Relaxed structures from a DFT study of an In vacancy near the interface of Al2O3 on In0.5Ga0.5As(110)

They can include metastable forms and reference structures, such as a clean host or a free molecule. Learned potentials proposed many of the starting structures, and made any amorphous part.

A periodic cell (Al60As54Ga30H4In23O90, charge +1), relaxed in r2SCAN:
261
Lattice="11.849 0 0 0 12.4576 0 0.4713 -0.3127 30.4117" pbc="T T T"
As 1.675 8.245 0.211
As 7.318 8.268 0.245
As 1.724 4.146 0.309
As 1.671 12.442 0.338
As 7.782 4.136 0.461
Ga 3.141 6.239 0.622
Ga 9.047 1.882 0.677
Ga 8.858 6.451 0.666
Ga 8.924 10.036 0.756
As 7.676 12.29 0.843
Ga 2.78 10.307 0.858
Ga 2.765 2.063 1.018
H 8.482 12.278 2.126
In 11.8 4.125 2.155
In 6.091 4.179 2.544
In 0.334 8.237 2.466
In 0.242 12.369 2.544
As 10.413 6.276 2.585
In 6.038 8.179 2.563
As 10.491 10.263 2.638
As 10.461 1.977 2.696
As 4.434 10.286 2.666
In 5.827 0.006 2.813
As 4.385 2.179 2.83
As 4.367 6.144 2.767
As 7.694 4.094 4.618
As 7.72 8.242 4.604
As 1.743 -0.017 4.713
Ga 9.094 6.132 4.713
As 1.77 8.208 4.668
Ga 3.069 10.312 4.724
Ga 9.066 10.314 4.663
As 7.677 12.408 4.699
Ga 9.08 2.029 4.824
Ga 3.078 6.059 4.915
Ga 3.002 2.145 4.956
As 1.524 4.16 5.628
In 11.916 0.09 6.728
As 10.553 2.362 6.746
In 6.157 4.117 6.741
As 10.525 5.999 6.708
In 0.108 8.194 6.683
In 6.174 8.317 6.695
As 4.494 10.338 6.726
As 10.422 10.367 6.718
As 4.602 2.01 6.806
As 4.636 6.244 6.779
In 6.141 12.352 6.795
As 1.805 4.134 8.285
As 1.758 -0.014 8.747
Ga 9.114 1.975 8.69
Ga 9.107 6.111 8.745
Ga 3.171 6.182 8.721
As 1.754 8.249 8.73
Ga 3.154 2.055 8.78
As 7.721 4.065 8.826
As 7.752 8.239 8.761
Ga 3.096 10.329 8.754
Ga 9.086 10.317 8.783
As 7.713 -0.069 8.853
In 12.001 4.084 10.573
As 10.411 2.02 10.817
As 4.489 6.16 10.795
As 10.432 6.181 10.835
In 6.103 8.218 10.813
In 0.188 8.257 10.832
As 4.52 10.327 10.759
As 10.434 10.345 10.833
In 0.199 -0.035 10.851
In 6.07 -0.024 10.893
As 4.466 2.051 10.887
In 6.106 4.093 10.885
As 1.757 4.086 12.747
Ga 3.131 6.149 12.839
Ga 3.208 10.306 12.836
Ga 8.958 10.352 12.82
As 1.808 -0.092 12.915
Ga 9.05 2.043 12.93
Ga 9.055 6.157 12.934
As 7.661 8.222 12.913
As 1.797 8.253 12.89
As 7.643 0.002 12.979
Ga 3.135 2.015 12.985
As 7.655 4.111 12.998
In 11.889 -0.128 14.849
As 10.288 10.288 14.84
As 4.627 10.391 14.836
As 10.494 2.039 14.947
In 12.076 4.097 14.924
As 4.403 6.154 14.945
In 11.984 8.333 14.928
As 10.471 6.177 14.976
In 6.039 8.201 15.003
As 4.469 2.01 15.124
In 6.04 4.081 15.111
In 6.264 0.009 15.264
Ga 2.64 6.457 16.662
Ga 3.085 10.345 16.714
As 1.641 -0.084 16.9
Ga 8.927 10.258 16.902
Ga 2.814 2.044 16.998
As 7.948 3.831 16.967
Ga 9.042 6.023 16.992
As 7.584 8.058 17.145
As 1.445 8.518 17.121
As 1.505 4.27 17.242
Ga 9.63 1.771 17.295
As 7.83 -0.015 17.399
H 4.062 10.503 17.948
H 7.182 3.979 18.267
O 3.586 6.621 18.316
O 10.323 9.982 18.273
O 10.85 2.818 18.437
O 9.976 5.543 18.841
O 3.395 1.444 18.887
O 10.461 0.487 19.015
O 4.981 4.049 19.134
Al 11.344 4.441 19.087
Al 10.966 11.34 19.195
Al 2.097 0.132 19.274
Al 3.791 5.268 19.393
Al 3.845 7.83 19.571
Al 7.026 8.431 19.6
O 5.147 9.009 19.559
Al 9.726 9.092 19.707
O 8.033 9.863 19.668
O 0.776 11.174 19.713
O 8.746 7.649 19.856
Al 11.161 1.818 19.957
Al 4.016 2.669 19.986
O 6.253 11.555 20.055
O 2.762 4.071 20.215
Al 8.987 6.016 20.236
O 3.182 11.26 20.23
O 1.097 1.35 20.263
O 2.276 8.347 20.341
Al 4.841 10.598 20.31
O 5.924 2.281 20.418
Al 6.237 3.997 20.398
O 0.69 5.678 20.393
O 7.338 5.371 20.525
O 4.504 6.485 20.521
Al 1.863 10.094 20.524
O 10.911 3.595 20.728
O 11.267 8.527 20.654
Al 6.296 0.656 20.766
O 10.054 10.736 20.751
Al 8.082 11.182 20.758
Al 0.765 7.376 20.887
O 8.03 0.508 21.107
O 6.681 7.933 21.377
Al 1.651 4.599 21.486
Al 5.923 6.308 21.602
O 10.652 1.178 21.682
O 3.534 2.137 21.674
Al 1.844 1.77 21.792
O 5.438 4.487 21.919
O 9.805 5.923 21.861
Al 11.157 9.94 21.967
O 5.218 0.393 22.08
O 1.166 9.955 22.144
O 4.957 10.168 22.089
Al 8.992 1.393 22.232
Al 10.181 4.189 22.234
O 7.74 10.466 22.388
O 1.12 3.187 22.515
Al 6.434 9.237 22.537
O 8.718 3.128 22.609
O 2.607 5.426 22.713
O 0.545 7.058 22.7
O 1.398 0.489 22.961
Al 4.802 1.955 23
Al 10.602 7.14 22.995
Al 11.449 0.408 23.055
O 5.178 6.584 23.17
O 10.399 8.868 23.172
Al 4.735 11.581 23.235
Al 4.309 5.015 23.338
O 11.014 11.228 23.295
O 8.914 0.423 23.716
O 11.107 4.38 23.712
Al 1.94 9.65 23.71
O 2.865 8.165 23.82
O 6.426 1.946 23.898
Al 1.94 6.604 23.911
Al 7.933 11.367 23.944
O 4.251 3.403 24.047
Al 7.567 3.285 24.117
O 3.189 10.872 24.134
O 4.064 0.721 24.166
O 6.114 8.728 24.175
O 6.233 11.666 24.192
Al 0.438 2.986 24.289
O 11.158 1.546 24.366
Al 4.504 7.642 24.397
Al 2.32 0.564 24.489
O 10.096 6.705 24.62
Al 10.694 10.024 24.596
O 6.892 4.737 24.667
O 3.578 6.015 24.911
O 0.672 9.663 24.911
O 2.033 2.235 24.974
O 8.842 10.258 24.957
Al 9.483 1.264 25.235
Al 5.973 0.642 25.285
Al 11.201 5.331 25.256
O 8.798 2.907 25.355
O 0.882 6.382 25.393
Al 3.677 2.781 25.584
O 12.045 3.829 25.85
Al 6.529 8.507 25.895
O 2.022 -0.212 26.035
O 7.695 0.455 25.972
Al 3.303 11.018 25.97
O 7.497 7.007 26.074
O 4.793 8.173 26.121
Al 9.248 7.029 26.157
Al 6.823 5.306 26.297
O 4.908 11.469 26.312
O 4.995 1.797 26.351
O 10.753 10.315 26.376
Al 3.76 5.606 26.643
O 2.969 3.982 26.742
O 10.181 5.65 26.766
O 2.497 9.705 26.828
Al 0.633 9.937 26.771
Al 8.959 10.098 26.786
O 10.072 1.409 26.887
O 7.111 9.818 26.923
O 5.348 5.436 27.099
Al 1.159 6.801 27.145
Al 8.959 3.041 27.159
Al 1.291 3.657 27.218
O 9.425 8.367 27.29
O 2.876 6.953 27.441
O 7.711 4.304 27.494
Al 3.714 8.559 27.517
O 12.129 8.263 27.597
Al 7.892 0.332 27.738
Al 5.732 10.73 27.697
Al 1.732 0.322 27.803
O 0.922 1.985 27.841
O 0.726 5.244 27.961
O 0.48 11.457 27.978
O 9.053 11.461 27.989
Al 4.932 1.21 28.1
O 3.361 0.549 28.243
O 6.254 -0.127 28.312
Al 11.059 1.85 28.258
O 8.019 1.983 28.285
O 10.374 3.5 28.33
Al 10.833 5.2 28.353
O 4.716 9.573 28.486
Al 10.637 8.245 28.625
Al 10.7 11.473 28.796
Al 6.928 3.315 28.863
O 5.404 2.57 29.045
O 10.482 6.596 29.362
O 10.677 0.7 29.523
O 10.552 9.802 29.505
H 4.704 5.846 29.91

A periodic cell (Al60As54Ga30H4In23O90, charge +1), relaxed in r2SCAN:
261
Lattice="11.849 0 0 0 12.4576 0 0.4713 -0.3127 30.4117" pbc="T T T"
As 1.681 8.201 0.225
As 7.36 8.313 0.161
As 7.821 4.137 0.419
As 1.664 12.403 0.35
Ga 9.017 1.863 0.627
Ga 8.844 6.465 0.636
Ga 3.207 6.279 0.686
Ga 8.989 10.03 0.721
As 7.708 12.22 0.749
Ga 2.794 10.267 0.853
Ga 2.873 1.861 1.2
As 1.96 4.144 1.464
H 8.532 12.256 2.025
In 6.199 4.159 2.529
In 0.312 8.209 2.475
In 6.237 8.294 2.527
In 0.197 12.336 2.549
As 4.654 6.257 2.635
As 10.276 6.357 2.63
As 10.306 1.854 2.697
As 4.703 1.996 2.736
In 11.476 4.106 2.653
As 4.427 10.212 2.668
As 10.468 10.223 2.664
In 5.982 12.25 2.787
As 1.914 4.124 4.033
Ga 3.212 6.201 4.614
As 1.731 -0.044 4.677
Ga 3.158 2.007 4.673
As 7.685 4.072 4.665
As 1.738 8.197 4.663
As 7.679 8.259 4.71
Ga 3.045 10.294 4.732
Ga 9.028 6.157 4.805
Ga 9.083 10.282 4.752
As 7.654 12.318 4.781
Ga 9.003 1.947 4.864
In 11.924 0.117 6.738
As 10.534 2.377 6.72
In 6.068 4.11 6.736
As 4.426 6.153 6.745
In 11.94 8.123 6.729
In 6.013 8.232 6.734
In 6.012 -0.044 6.822
As 4.421 2.065 6.785
As 10.487 5.943 6.78
As 4.431 10.334 6.754
As 10.466 10.351 6.76
As 1.501 4.134 8.417
Ga 9.094 2.035 8.698
As 1.704 -0.004 8.786
As 7.669 -0.021 8.834
Ga 2.963 2.142 8.821
As 7.641 4.083 8.828
Ga 2.973 6.063 8.781
Ga 9.051 6.124 8.786
As 1.707 8.238 8.78
As 7.672 8.241 8.761
Ga 3.032 10.323 8.778
Ga 9.017 10.333 8.766
In 0.205 4.101 10.699
As 4.428 6.175 10.787
In 6.045 8.225 10.829
As 4.473 10.351 10.773
As 10.347 10.353 10.837
In 6.03 -0.003 10.886
In 11.95 -0.015 10.861
As 4.395 2.06 10.874
As 10.364 2.08 10.85
In 6.034 4.098 10.898
As 10.372 6.158 10.888
In 11.947 8.256 10.851
Ga 3.151 10.322 12.85
Ga 8.889 10.356 12.83
As 1.747 -0.077 12.909
Ga 8.988 2.046 12.925
As 1.73 4.101 12.877
Ga 3.094 6.166 12.853
Ga 8.989 6.165 12.947
As 7.592 8.236 12.938
As 1.743 8.267 12.891
As 7.574 0.013 12.997
Ga 3.096 2.017 12.996
As 7.587 4.12 13.012
As 10.239 10.306 14.842
In 11.841 -0.11 14.851
As 10.446 2.059 14.94
In 11.933 8.34 14.929
As 4.56 10.408 14.862
In 12.032 4.114 14.989
As 4.352 6.178 14.967
As 10.417 6.19 14.983
In 5.982 8.223 15.032
As 4.428 2.012 15.137
In 5.979 4.097 15.121
In 6.221 0.011 15.295
Ga 2.59 6.47 16.681
Ga 3.006 10.328 16.728
As 1.588 -0.076 16.909
Ga 8.904 10.275 16.917
Ga 2.779 2.043 17.002
As 7.902 3.852 16.966
Ga 9.004 6.04 16.995
As 1.363 8.508 17.138
As 7.553 8.079 17.155
Ga 9.566 1.795 17.262
As 1.473 4.273 17.292
As 7.799 0 17.425
H 3.967 10.455 17.978
H 7.172 3.971 18.29
O 3.564 6.647 18.319
O 10.314 9.986 18.277
O 10.787 2.81 18.424
O 9.957 5.546 18.835
O 3.386 1.452 18.88
O 10.447 0.476 19.028
O 4.968 4.068 19.122
Al 11.314 4.425 19.051
Al 10.969 11.341 19.193
Al 2.09 0.141 19.271
Al 3.776 5.286 19.387
Al 3.844 7.85 19.573
Al 7.021 8.447 19.602
O 5.145 9.029 19.573
Al 9.723 9.102 19.716
O 8.033 9.875 19.679
O 0.778 11.179 19.72
Al 11.147 1.816 19.938
O 8.743 7.661 19.856
Al 4.012 2.682 19.972
O 6.252 11.563 20.063
O 2.764 4.083 20.22
Al 8.983 6.029 20.232
O 3.185 11.287 20.25
O 1.09 1.362 20.253
Al 4.839 10.615 20.327
O 5.921 2.297 20.401
Al 6.23 4.015 20.378
O 0.705 5.713 20.416
O 2.283 8.373 20.351
O 7.332 5.388 20.524
O 4.505 6.498 20.515
Al 1.871 10.115 20.535
Al 6.302 0.674 20.749
O 10.926 3.606 20.709
O 11.261 8.535 20.673
O 10.055 10.743 20.759
Al 8.086 11.198 20.76
Al 0.775 7.4 20.9
O 8.032 0.525 21.101
O 6.682 7.948 21.381
Al 1.651 4.619 21.482
Al 5.926 6.32 21.594
O 10.655 1.194 21.676
O 3.539 2.141 21.66
Al 1.848 1.783 21.774
O 5.435 4.495 21.909
O 9.808 5.938 21.854
Al 11.156 9.951 21.973
O 5.242 0.414 22.082
O 4.961 10.187 22.105
Al 8.997 1.408 22.222
Al 10.194 4.205 22.211
O 1.166 9.969 22.151
O 7.742 10.483 22.394
O 1.131 3.197 22.509
Al 6.439 9.251 22.54
O 8.73 3.145 22.596
O 2.607 5.438 22.719
O 0.553 7.089 22.72
Al 11.457 0.419 23.041
O 1.405 0.505 22.951
Al 4.811 1.977 22.981
Al 10.606 7.158 22.986
O 5.184 6.594 23.166
O 10.398 8.885 23.186
Al 4.746 11.609 23.239
Al 4.31 5.028 23.327
O 11.021 11.243 23.302
O 8.917 0.439 23.707
O 11.119 4.396 23.689
Al 1.945 9.663 23.709
O 2.876 8.182 23.831
O 6.439 1.975 23.89
Al 1.947 6.619 23.916
Al 7.941 11.382 23.946
O 4.258 3.416 24.037
Al 7.59 3.309 24.101
O 3.182 10.904 24.13
O 4.071 0.75 24.157
O 6.123 8.739 24.179
O 6.241 11.691 24.204
Al 0.443 2.996 24.261
O 11.167 1.558 24.35
Al 4.515 7.651 24.398
Al 2.33 0.568 24.477
O 10.102 6.712 24.613
Al 10.704 10.041 24.604
O 6.912 4.756 24.657
O 3.591 6.026 24.911
O 0.682 9.677 24.915
O 2.034 2.243 24.98
O 8.854 10.282 24.967
Al 9.501 1.278 25.219
Al 11.207 5.343 25.235
Al 6.015 0.692 25.262
O 8.817 2.921 25.341
O 0.897 6.375 25.404
Al 3.692 2.777 25.566
O 12.035 3.832 25.825
Al 6.54 8.514 25.896
O 2.039 -0.191 26.036
O 7.716 0.479 25.966
Al 3.302 11.022 25.966
O 7.514 7.016 26.074
O 4.807 8.172 26.125
Al 9.264 7.036 26.154
O 5.012 1.799 26.341
Al 6.84 5.316 26.288
O 4.903 11.441 26.324
O 10.767 10.314 26.39
Al 3.782 5.609 26.639
O 2.99 3.983 26.728
O 10.213 5.664 26.762
O 2.505 9.707 26.83
Al 0.647 9.931 26.773
Al 8.968 10.099 26.791
O 10.102 1.421 26.867
O 7.122 9.818 26.932
Al 8.977 3.046 27.144
O 5.369 5.439 27.1
Al 1.305 3.65 27.15
Al 1.177 6.782 27.157
O 9.44 8.369 27.291
O 2.892 6.951 27.443
O 7.733 4.311 27.478
Al 3.725 8.561 27.514
O 12.151 8.251 27.594
Al 7.897 0.334 27.73
Al 5.734 10.723 27.704
Al 1.752 0.34 27.792
O 0.949 2.02 27.87
O 0.762 5.204 27.98
O 0.504 11.477 27.97
O 9.066 11.47 27.981
Al 4.946 1.214 28.093
Al 11.073 1.858 28.245
O 6.262 -0.127 28.304
O 3.37 0.573 28.257
O 8.037 1.986 28.268
O 10.387 3.503 28.322
Al 10.855 5.197 28.345
O 4.725 9.56 28.502
Al 10.658 8.243 28.619
Al 6.944 3.321 28.842
Al 10.72 11.48 28.773
O 5.421 2.582 29.022
O 10.52 6.591 29.357
O 10.697 0.706 29.506
O 10.613 9.809 29.48
H 4.39 5.493 29.793

A periodic cell (Al60As54Ga30H4In23O90, charge +1), relaxed in r2SCAN:
261
Lattice="11.849 0 0 0 12.4576 0 0.4713 -0.3127 30.4117" pbc="T T T"
As 7.496 8.132 0.246
As 1.656 8.2 0.186
As 1.648 12.375 0.308
As 1.564 4.096 0.358
As 7.889 4.121 0.451
Ga 3.05 6.122 0.479
Ga 9.16 1.907 0.671
Ga 2.813 2.059 0.733
Ga 8.966 10.008 0.723
Ga 9.083 6.351 0.78
Ga 2.779 10.263 0.809
As 7.806 12.274 0.847
H 8.611 12.275 2.129
In 0.266 8.113 2.4
As 4.471 2.093 2.53
In 6.168 4.1 2.493
As 4.48 6.13 2.544
In 6.132 8.197 2.484
In 0.153 12.25 2.475
As 4.462 10.243 2.618
As 10.572 1.99 2.685
As 10.676 5.938 2.682
As 10.445 10.142 2.653
In 5.891 12.404 2.71
In 0.714 3.798 2.882
Ga 2.766 2.234 4.395
As 7.686 4.059 4.632
Ga 9.13 6.09 4.622
Ga 3.431 6.591 4.641
As 7.691 8.152 4.626
As 1.708 8.283 4.606
As 1.722 12.398 4.579
Ga 9.058 1.996 4.653
Ga 8.992 10.266 4.662
Ga 3.1 10.353 4.691
As 7.631 12.387 4.715
As 4.241 2.075 6.545
As 11.928 4.062 6.58
In 5.936 0.02 6.724
In 6.022 4.004 6.671
In 0.107 8.186 6.693
In 6.075 8.228 6.704
As 4.459 10.307 6.743
As 10.359 10.298 6.708
In 0.14 12.387 6.663
As 10.408 2.086 6.803
As 10.4 6.017 6.804
As 4.45 6.123 6.76
Ga 2.969 2.004 8.682
As 1.472 4.062 8.683
Ga 2.937 6.144 8.732
As 7.58 -0.05 8.787
As 7.566 4.041 8.806
As 1.656 8.244 8.777
As 7.645 8.196 8.789
Ga 3.062 10.299 8.793
Ga 8.959 10.317 8.759
As 1.665 12.354 8.78
Ga 8.965 2.008 8.874
Ga 8.961 6.089 8.861
As 4.308 1.987 10.804
As 4.36 6.082 10.758
In 5.978 8.159 10.837
As 4.434 10.271 10.839
As 10.278 10.298 10.833
In 5.961 -0.054 10.875
In 11.93 -0.113 10.882
In 5.958 4.009 10.888
In 11.856 4.03 10.912
As 10.299 6.125 10.925
In 11.892 8.222 10.856
As 10.292 1.943 10.951
Ga 3.048 6.109 12.844
Ga 8.816 10.304 12.841
As 1.699 4.032 12.92
As 1.694 8.192 12.882
As 7.529 8.16 12.948
Ga 3.112 10.249 12.936
As 1.717 12.3 12.937
As 7.462 -0.085 13.018
Ga 3.046 1.946 12.971
Ga 8.898 1.935 13.032
As 7.505 4.009 13.005
Ga 8.869 6.074 12.959
In 11.766 8.18 14.81
As 10.202 10.237 14.822
In 11.84 12.257 14.905
As 10.42 1.95 15.006
In 11.982 4.022 15.033
As 10.299 6.035 14.956
As 4.316 6.097 14.953
As 4.455 10.261 15.033
As 4.397 1.938 15.11
In 5.964 8.133 15.075
In 5.949 4.027 15.158
In 6.132 -0.088 15.347
Ga 2.527 6.348 16.65
Ga 2.727 9.951 16.765
Ga 8.906 10.245 16.922
Ga 2.786 1.959 16.999
As 7.889 3.786 16.994
Ga 8.966 5.989 17.036
As 1.638 12.229 16.958
As 1.043 8.205 17.075
As 7.558 8.045 17.183
As 1.462 4.164 17.3
As 7.774 -0.059 17.426
Ga 9.588 1.716 17.352
O 3.535 6.675 18.24
H 3.478 9.517 18.186
H 7.127 3.894 18.299
O 10.344 10.019 18.271
O 10.769 2.84 18.462
O 9.95 5.555 18.844
O 3.402 1.48 18.88
O 10.48 0.51 18.994
O 4.973 4.13 19.101
Al 11.321 4.454 19.088
Al 11.008 11.369 19.188
Al 2.12 0.161 19.302
Al 3.809 5.384 19.385
Al 3.855 8.011 19.372
Al 7.059 8.497 19.629
O 5.25 9.116 19.585
Al 9.76 9.143 19.723
O 8.077 9.921 19.684
O 0.807 11.213 19.758
O 8.783 7.704 19.858
Al 11.171 1.848 19.959
Al 4.017 2.749 19.956
O 6.297 11.62 20.089
O 2.788 4.16 20.205
Al 8.996 6.071 20.249
O 3.244 11.295 20.21
O 1.116 1.394 20.26
O 2.286 8.397 20.295
O 5.936 2.356 20.398
Al 6.237 4.078 20.356
O 0.693 5.734 20.396
O 4.548 6.652 20.407
Al 4.906 10.655 20.391
O 7.344 5.441 20.508
Al 1.917 10.13 20.532
O 10.955 3.631 20.737
O 11.294 8.583 20.666
Al 6.336 0.738 20.762
O 10.096 10.794 20.756
Al 8.12 11.247 20.768
Al 0.798 7.431 20.87
O 8.07 0.584 21.101
O 6.739 7.998 21.401
Al 1.667 4.662 21.475
Al 5.903 6.407 21.55
O 3.561 2.187 21.644
O 10.685 1.21 21.673
Al 1.874 1.822 21.787
O 5.404 4.585 21.855
O 9.833 5.974 21.864
Al 11.2 9.99 21.97
O 5.268 0.458 22.086
O 5.005 10.231 22.149
Al 9.034 1.449 22.236
Al 10.228 4.247 22.234
O 1.215 10.001 22.151
O 7.78 10.534 22.404
O 1.16 3.24 22.508
O 8.772 3.185 22.609
Al 6.49 9.288 22.567
O 2.627 5.488 22.703
O 0.582 7.123 22.697
O 1.44 0.535 22.954
Al 11.493 0.451 23.048
Al 4.833 2.023 22.975
Al 10.641 7.192 22.999
O 5.184 6.66 23.134
O 10.436 8.921 23.181
Al 4.328 5.083 23.312
O 11.056 11.276 23.303
Al 4.785 11.662 23.267
O 8.957 0.478 23.716
O 11.157 4.436 23.707
Al 1.981 9.708 23.715
O 2.907 8.229 23.84
O 6.479 2.027 23.88
Al 1.975 6.668 23.903
O 4.296 3.465 24.021
Al 7.981 11.422 23.962
Al 7.637 3.355 24.11
O 3.21 10.958 24.14
O 4.107 0.798 24.157
O 6.171 8.768 24.198
O 6.283 11.747 24.221
O 11.204 1.598 24.35
Al 0.488 3.034 24.277
Al 4.548 7.692 24.402
Al 2.368 0.59 24.488
O 10.145 6.751 24.63
Al 10.734 10.069 24.604
O 6.953 4.801 24.657
O 3.627 6.063 24.901
O 0.718 9.724 24.917
O 2.078 2.272 24.957
O 8.882 10.311 24.975
Al 9.545 1.318 25.23
Al 6.08 0.763 25.255
Al 11.255 5.376 25.257
O 8.858 2.96 25.352
O 0.933 6.427 25.389
Al 3.726 2.814 25.553
O 12.097 3.869 25.84
Al 6.58 8.539 25.915
O 7.765 0.524 25.971
Al 3.334 11.045 25.979
O 2.096 -0.151 26.062
O 7.556 7.046 26.09
O 4.844 8.208 26.131
Al 9.307 7.065 26.177
O 5.056 1.839 26.335
Al 6.882 5.347 26.296
O 4.931 11.457 26.342
O 10.793 10.326 26.386
Al 3.815 5.639 26.63
O 3.03 4.011 26.72
O 10.252 5.69 26.779
O 2.537 9.731 26.838
Al 0.674 9.962 26.777
Al 9.008 10.119 26.807
O 10.139 1.451 26.878
O 7.162 9.843 26.952
O 5.403 5.469 27.086
Al 1.216 6.832 27.142
Al 9.025 3.082 27.157
Al 1.354 3.683 27.197
O 9.477 8.39 27.323
O 2.932 6.984 27.436
O 7.769 4.34 27.49
Al 3.764 8.59 27.523
O 12.182 8.289 27.593
Al 7.948 0.366 27.737
Al 5.771 10.751 27.716
Al 1.794 0.357 27.828
O 0.984 2.019 27.833
O 0.805 5.266 27.949
O 0.523 11.494 27.957
O 9.109 11.497 27.995
Al 5 1.251 28.084
O 6.309 -0.094 28.303
O 3.417 0.64 28.296
Al 11.124 1.888 28.253
O 8.085 2.016 28.279
O 10.435 3.533 28.324
Al 10.918 5.225 28.362
O 4.762 9.587 28.519
Al 10.707 8.257 28.645
Al 10.759 11.502 28.799
Al 7.001 3.348 28.86
O 5.476 2.608 29.032
O 10.596 6.607 29.39
O 10.742 0.737 29.52
O 10.619 9.827 29.506
H 4.627 5.77 29.781
